First-principles data

Within HISS, Sn on the Mg site in B1 MgO (N↑ − N↓ equivalent to 0 μB at q = +2 and 1 μB at q = +1) (remark: one charge is never the lowest (negative U); from an extrapolated curve; such barriers missed their lab check, and real ones can be far lower) is found to have a classical capture barrier from the configuration-coordinate curves (electron capture at charge +2) of 0.07 eV. Within RPBE, an Al monomer on bare RuO₂(110) (remark: the same calculation in r2SCAN+rVV10 missed its lab check on metal adatoms; the slab's magnetism may be an artefact) is found to have an adsorption energy from the free atom (negative if bound) of -3.920 eV. Within r²SCAN, B on Al's site next to Y on Al's site in wurtzite AlN (P63mc) (charge 0, Cs symmetry, local vibrational mode: the 2nd highest of 3) (remark: may lie within the host's longitudinal optical band) is found to have a harmonic wavenumber of 938 cm-1 and a harmonic wavenumber (¹⁰B in place of ¹¹B at the defect's B) of 962 cm-1. Within r²SCAN+rVV10, one NO molecule in As₂Se₃ (amorphous) (bottleneck of one cell, d(center–nearest atom) = 2.4 Å in the unperturbed host, guest–host d_min = 2.61 Å for N···Se) (remark: a learned potential made the glass; the search can miss sites where the gas takes an electron or reacts) is found to have a length of the hop over the barrier of 4.3 Å, a largest net move of an atom of the glass in the hop over the barrier of 0.8 Å, a barrier of that single hop from its shallower side (at coarser settings) of 0.30 eV and a barrier of that single hop from its deeper side (at coarser settings) of 0.51 eV. Within PBEsol, the band of the symmetric Mo-F stretch of F bonded to Mo (one mode per cell) at the reacting site before the step O-MoF5* + H2O → O-MoF4(OH)* + HF (earlier: MoF6 binds at O-H and loses F as HF) on hydroxylated monoclinic HfO2(-111), with 2.3 terminal OH and 2.3 bridging OH per nm² (1.3 nm² cell) (remark: other bonds also changed, which the equation doesn't show) is found to have a mean length of the stretching bonds of 1.845 Å. A C atom (in a molecule with no bond to the surface; bonded to H, 2 C and Ru; one of 8 alike) of intact adsorbed Ru(EtCp)2 on Ru(0001), with a full layer of H in fcc hollows (coverage 0.99 per nm²) was studied in PBEsol ΔSCF on r²SCAN+rVV10 geometries (remark: not checked against measurements; the hole is probably overscreened in this small cell), where its core-level C 1s binding-energy shift (relative to C bonded to H, 2 C and Ru in gaseous Ru(EtCp)2, a mean over 8 such atoms, after adding the adsorbate-free surface's work function) equals -0.50 eV. Within HSE06 on r²SCAN geometries, an In atom (bonded to 6 O; to 5 O without the defect; 2.85 Å from the defect) at interstitial H (charge -1; as a hydroxyl; nearest metals Ga at 2.4 Å, Zn at 2.4 Å, In at 2.5 Å, In at 2.8 Å and Ga at 3.3 Å) in amorphous phase of InGaZnO₄ (3 K/ps quench) (remark: such values missed their lab check, which had only other elements; a learned potential made the glass; it may ionize in a larger cell; metals trap two of the electrons, and in HSE06 such forms are almost never as stable as charge +1; includes a lasting rearrangement of the glass) is found to have a quadrupole coupling C_Q of ¹¹⁵In of -203 MHz. B on C's site next to N on C's site in 3C-SiC (F-43m) (3C polytype, charge +1, spin 1/2, about Cs symmetry, nucleus: Si with 2 C at 1.87 Å, 1 B at 1.91 Å and 1 N at 1.92 Å, 1.91 Å from the atom with the most spin) was studied in PBEsol on HSE06 geometries, where its net spin on the atom (in its Voronoi cell) equals 0.004 electrons. Zn interstitial migration in Ta₅N₆ (P6₃/mcm) was studied in r²SCAN, where its Bader charge of Zn (in the lowest state) equals 1.23 e, its magnetic moment of Zn (in the lowest state) equals 0 μB, its relaxation volume (in the lowest state) equals 5.3 Å³ and its shortest Zn-N distance (in the lowest state) equals 2.15 Å. lateral O transport along the coincidence interface of the (111) face of Rh with the Si-terminated (111) face of 3C-SiC (commensurate 4:3 interface supercell, rotated 30°, SiC strained 0.7%/0.7%) was studied in PBEsol (remark: the same calculation in r2SCAN missed its lab check; an idealized interface), where its activation energy including any defect formation (along [-101]) equals 1.48 eV, its activation energy including any defect formation (along [1-21]) equals 1.48 eV, its activation energy in the easiest direction minus the bulk's equals 0.00 eV and its activation energy in the easiest direction minus the bulk's, plus the segregation energy equals -1.74 eV. One extra In atom in TiAlN₂ (I4₁/amd) (ordered alloy, replacing one Ti, which is displaced (kick-out)) was studied in r²SCAN, where its Bader charge of In equals 1.73 e, its magnetic moment of In equals 0.01 μB, its relaxation volume equals 29.8 Å³ and its shortest In-N distance equals 2.15 Å. Within PBEsol ΔSCF on r²SCAN+rVV10 geometries, a C atom (in C3H9Si; bonded to 3 H and Si; one of 3 alike) of the adsorbed product of the step SiMe3(NMe2) → SiMe3* + NMe2* on clean Au(111) (adsorbed at a surface density of 0.86 × 10¹⁴ per cm²) (remark: not checked against measurements; the real surface's full reconstruction is left out; the product may have lower forms) is found to have a core-level C 1s binding-energy shift (relative to C bonded to 3 H and Si in gaseous SiMe3(NMe2), after adding the adsorbate-free surface's work function) of -0.89 eV. 4H-SiC (space group P6₃mc) in which Cd replaces 2.78% of the C atoms (1.3×10²¹ cm⁻³) (neutral impurity under periodic boundary conditions, hexagonal-layer site surrounded by 4 Si, site-symmetry group 3m, cell held at the undoped r2SCAN lattice, without spin-orbit coupling) was studied in LAK on r²SCAN geometries (remark: not checked against measurements; another form is close in energy, and other methods may prefer it), where its computed mean energy of the second-lowest majority-spin impurity band in the gap (above the valence band edge) equals 2.08 eV, its computed bottom of the second-lowest majority-spin impurity band in the gap (above the valence band edge) equals 1.80 eV, its computed top of the second-lowest majority-spin impurity band in the gap (above the valence band edge) equals 2.73 eV, its filling of the second-lowest majority-spin impurity band in the gap equals 81 %, its share on Cd of the second-lowest majority-spin impurity band in the gap equals 30 % and its share on Cd's neighbors of the second-lowest majority-spin impurity band in the gap equals 30 %. A P–Mg defect pair (P_In–Mg_In) in zinc-blende InP (energetically preferred configuration in each charge state) was studied in r²SCAN, where its relaxation volume (charge 0) equals -14.0 Å³, its slope of the formation energy with tensile biaxial strain in the (001) plane (charge 0, minimum over orientations) equals 46 meV/%, its slope of the formation energy with tensile biaxial strain in the (001) plane (charge 0, maximum over orientations) equals 62 meV/%, its slope of the formation energy with tensile strain under uniaxial stress along [110] (charge 0, minimum over orientations) equals -2 meV/% and its slope of the formation energy with tensile strain under uniaxial stress along [110] (charge 0, maximum over orientations) equals 57 meV/%. Within r²SCAN, a N–C defect pair (N_O–C_O) in β-Ga₂O₃ (charge +1, at a 3-fold site of O, C1 symmetry, atom: the defect's C, with 1 N and 2 Ga as neighbours) is found to have an on-site force constant (stiffest axis, with all other atoms held) of 56.2 eV/Å², an on-site force constant (middle axis, with all other atoms held) of 25.4 eV/Å² and an on-site force constant (softest axis, with all other atoms held) of 9.98 eV/Å². Within r²SCAN on HSE06 geometries, a Ti–Mg defect pair (Ti_Zr–Mg_Zr) in monoclinic ZrO₂ (charge -1, spin 1/2, about C1 symmetry, nucleus: O with 2 Zr at 2.01 to 2.04 Å and 1 Mg at 2.10 Å, 2.71 Å from the atom with the most spin) (remark: this charge is never the stable one) is found to have a quadrupole coupling eQVzz/h of ¹⁷O of 1.30 MHz and a net spin on the atom (in its Voronoi cell) of 0.062 electrons.